Calculated properties

## Zr3MnAl3Si2 [P-62m]
DFT-PBEsol results
c33: 242.5 GPa
c44: 121.7 GPa
Poisson's ratio from the Hill-averaged bulk and shear moduli: 0.235
v_L (polycrystal): 6.992 km s⁻¹
polycrystalline transverse sound velocity: 4.117 km s⁻¹
Θ_D (elastic): 535.4 K

## Mo4Ni3 [P6/mmm]
BEEF-vdW results
c33: 477.1 GPa
c44: 83.60 GPa
Poisson's ratio from the Hill-averaged bulk and shear moduli: 0.334

## Br2K2ORb2 [I4/mmm]
DFT (LDA) results
c33: 42.56 GPa
c44: 4.03 GPa
Poisson's ratio from the Hill-averaged bulk and shear moduli: 0.311
v_L (polycrystal): 3.224 km s⁻¹
polycrystalline transverse sound velocity: 1.687 km s⁻¹
Θ_D (elastic): 180.6 K

## Ni2RuW [P4/mmm]
HSEsol results
c33: 440.8 GPa
c44: 183.7 GPa
Poisson's ratio from the Hill-averaged bulk and shear moduli: 0.299
v_L (polycrystal): 6.079 km s⁻¹
polycrystalline transverse sound velocity: 3.257 km s⁻¹
Θ_D (elastic): 472.1 K

## LaIr2Ge [I41/amd]
DFT-PBEsol results
c33: 266.5 GPa
c44: 50.55 GPa
Poisson's ratio from the Hill-averaged bulk and shear moduli: 0.337

## Sc3Si2Zn4 [P-62m]
DFT (r2SCAN) results
c33: 185.7 GPa
c44: 96.56 GPa
Poisson's ratio from the Hill-averaged bulk and shear moduli: 0.195
v_L (polycrystal): 6.370 km s⁻¹
polycrystalline transverse sound velocity: 3.921 km s⁻¹
Θ_D (elastic): 506.8 K

## Cu2Hf3Ru [P4/mmm]
DFT-PBEsol results
c33: 202.6 GPa
c44: 63.79 GPa
Poisson's ratio from the Hill-averaged bulk and shear moduli: 0.347
v_L (polycrystal): 4.274 km s⁻¹
polycrystalline transverse sound velocity: 2.071 km s⁻¹
Θ_D (elastic): 272.8 K

## La4PSSe2 [I4/mmm]
DFT-PBEsol results
c33: 197.7 GPa
c44: 24.07 GPa
highest Γ-point phonon frequency of the simulation cell: 244.1 cm⁻¹
mixing energy relative to La4PSe3 and La4PS3 in the I4/mmm structure: 12.28 meV atom⁻¹
Poisson's ratio from the Hill-averaged bulk and shear moduli: 0.277
v_L (polycrystal): 4.750 km s⁻¹

## BaO6PdSb [P312]
DFT (r2SCAN) results
c33: 109.6 GPa
c44: 33.09 GPa
Poisson's ratio from the Hill-averaged bulk and shear moduli: 0.332
v_L (polycrystal): 5.092 km s⁻¹
polycrystalline transverse sound velocity: 2.554 km s⁻¹
Θ_D (elastic): 342.0 K

## Nb8Rh [I4/mmm]
DFT-PBEsol results
c33: 296.4 GPa
c44: 47.45 GPa
Poisson's ratio from the Hill-averaged bulk and shear moduli: 0.361
v_L (polycrystal): 5.516 km s⁻¹
polycrystalline transverse sound velocity: 2.571 km s⁻¹
Θ_D (elastic): 335.1 K

## K2MnF5 [P4/mmm]
hybrid DFT (HSE06) results
remark: not the ground state; doubtful: two programs disagree under PBEsol
c33: 95.98 GPa
Poisson's ratio from the Hill-averaged bulk and shear moduli: 0.336